DFT results

MoF6 on the bare aluminum (111) surface, associative (non-dissociative) adsorption at 0.91 nm⁻² | r²SCAN+rVV10 (remark: at best metastable, as a reacted form is lower in r2SCAN+rVV10) | work function change on adsorption: 1.36 eV | magnitude of the adsorbate's Hirshfeld spin moment: 1.97 μB
adsorbed Al(CH3)2Cl on Al-terminated Al3Ta(110) carrying 8.6 pre-adsorbed C per nm², supercell area of 1.4 nm² | rev-vdW-DF2 (remark: the surface itself rearranges; an adsorbed state may be short-lived; it may split as it lands; the layer has a lower arrangement that the search missed; may include a further rebuilding of the surface) | work function change on adsorption: -0.15 eV | highest harmonic wavenumber of the adsorbate: 3006 cm-1